Calculations on the electron-induced heterolytic cleavage CH$_3$CF$_2$CH$_3$ → CH$_3$CFCH$_3$⁺ + F⁻ in the gas phase (parent molecule: 2,2-difluoropropane) with ωB97M-V//ωB97X-D3(BJ) (remark: not checked against measurements) yield a thermochemical threshold at 0 K of 8.87 eV.
Calculations on the gas-phase dissociative ionization e⁻ + AlMe(OMe) → Al(OMe)⁺ + CH3 + 2 e⁻ with PBE0-D3(BJ)//ωB97X-D3(BJ) (remark: not checked against measurements) yield a thermochemical threshold at 0 K of 10.14 eV.
With PBE0-D3(BJ)//ωB97X-D3(BJ), we obtain for the gas-phase dissociative electron attachment e⁻ + Zr(O)H2 → ZrH2⁻ + O (remark: not checked against measurements) a thermochemical threshold at 0 K of 7.07 eV.
With B2GP-PLYP-D3(BJ)//ωB97X-D3(BJ), we obtain for the gas-phase dissociative ionization e⁻ + Ta(SiCl3)Cl4 → TaCl4⁺ + SiCl3 + 2 e⁻ (remark: not checked against measurements) a thermochemical threshold at 0 K of 9.22 eV.